formula, system, functional, remark, E(pre-reaction complex) − E(empty glass) − E(free molecule) [eV]
amorphous-phase GeS₂, "reaction S-S + CH3OH → S-OCH3 + H-S of one molecule with one S-S bond, typical homopolar bond of 2.05 Å, target S with 1 S and 1 Ge neighbours, departing S with 1 S and 1 Ge neighbours, making 93° with the bond", PBE0-D3(BJ) on r2SCAN+rVV10 geometries, not checked against measurements; a learned potential made the glass, -0.30
amorphous-phase WO₃, "reaction W-O + HBr → W-Br + H-O of one molecule with one W-O bond, at one 1.7 Å bond picked for a low transition state, with the attacked W bonded to 5 O, and the leaving O to 1 W", r2SCAN+rVV10, "not checked against measurements; a learned potential made the glass; its cells are open ones, with large voids; the search is unsure in glasses with a metal", -0.47